Calculations on the aqueous ligand exchange [Mn(H2O)6]³⁺ + C4H4O6²⁻ → [Mn(C4H4O6)(H2O)4]⁺ + 2 H2O (ligand, in any protonation state: L-tartrate) with r2SCAN-D4/SMD//B3LYP-D4 with no outer waters (remark: the same calculation in ωB97M-V/SMD missed its lab check; the method's mean absolute error on like measurements is 10.1 log units) yield a base-10 logarithm of the binding constant K at 25 °C of 31.3.
Calculations on the aqueous equilibrium [CuI(H2O)3] + I⁻ ⇌ [CuI2(H2O)]⁻ + 2 H2O with PBE0-D3(BJ)/SMD//B3LYP-D4 with no outer waters (remark: the same calculation in ωB97M-V/SMD missed its lab check; the method's mean absolute error on like measurements is 10.0 log units) yield a base-10 logarithm of the binding constant K at 25 °C of 9.4.
Calculations on the aqueous equilibrium [Y(C3H2O4)(H2O)5]⁺ + C3H2O4²⁻ ⇌ [Y(C3H2O4)2(H2O)5]⁻ (ligand, in any protonation state: malonate) with PBE0-D3(BJ)/SMD//B3LYP-D4 with 12 explicit outer waters (remark: the same calculation in ωB97M-V/SMD missed its lab check; the method's mean absolute error on like measurements is 3.3 log units) yield a base-10 logarithm of the binding constant K at 25 °C of 1.8.
Calculations on [Pb(C2H3O2)(H2O)3]⁺(aq) + C2H3O2⁻(aq) ⇌ [Pb(C2H3O2)2(H2O)](aq) + 2 H2O (ligand, in any protonation state: acetate) with PBE0-D3(BJ)/SMD//B3LYP-D4 with 12 explicit outer waters (remark: the same calculation in ωB97M-V/SMD missed its lab check; the method's mean absolute error on like measurements is 3.3 log units) yield a base-10 logarithm of the binding constant K at 25 °C of 2.3.